Calculated properties

crystal	symmetry	case	method	result
NiSi2	I4/mcm	-	DFT (PBEsol)	density of states within about 0.2 eV of the Fermi level 0.301 states/eV per atom
Pb4C3Ge	Amm2, orthorhombic	-	DFT (LDA)	density of states within about 0.2 eV of the Fermi level 0.204 states/eV per atom
Ga2Al2N3As	Cm, monoclinic	+3% biaxial strain parallel to (010), zero out-of-plane strain	DFT (LDA)	density of states within about 0.2 eV of the Fermi level 0.078 states/eV per atom; energy relative to the unstrained cell 22.26 meV/atom; mean in-plane stress, positive in tension 8.618 GPa
AuGaSSe	P3m1	on the lattice of AuAlSSe	PBE+D3(BJ)	density of states within about 0.2 eV of the Fermi level 0.219 states/eV per atom; mean Fermi velocity 2.817 10⁵ m/s
Hf4ZrC5	R-3m	-1% biaxial strain in the (0001) plane	DFT (PBEsol)	density of states within about 0.2 eV of the Fermi level 0.146 states/eV per atom
CuSn2	I4/mmm, tetragonal	-	TPSS	density of states within about 0.2 eV of the Fermi level 0.388 states/eV per atom; mean Fermi velocity 9.980 10⁵ m/s
InFeNP	Pmm2, orthorhombic	-	rev-vdW-DF2	density of states within about 0.2 eV of the Fermi level 0.489 states/eV per atom
ZrPtSi2	Pmc2_1, orthorhombic	-1% axial strain in the [010] direction	DFT (PBEsol)	density of states within about 0.2 eV of the Fermi level 0.503 states/eV per atom; energy relative to the unstrained cell 1.048 meV/atom; uniaxial stress, positive in tension -1.966 GPa
KRbMn2O3	R-3m, rhombohedral	P = 3 GPa	DFT (PBE)	density of states within about 0.2 eV of the Fermi level 0.482 states/eV per atom; spin polarisation near the Fermi level -6.53 %
Ba3Al2Pb2	Immm, orthorhombic	in the unit cell of Ba3Al2Sn2	rVV10	density of states within about 0.2 eV of the Fermi level 0.385 states/eV per atom
VTaGe2	R-3m, rhombohedral	-	TPSS	density of states within about 0.2 eV of the Fermi level 1.050 states/eV per atom; mean Fermi velocity 2.149 10⁵ m/s; spin polarisation near the Fermi level 41.99 %; largest spin moment on one atom 1.193 μB
NbWS3Se	P3m1, trigonal	(0001) in-plane biaxial strain of +3%	DFT (r2SCAN)	density of states within about 0.2 eV of the Fermi level 0.485 states/eV per atom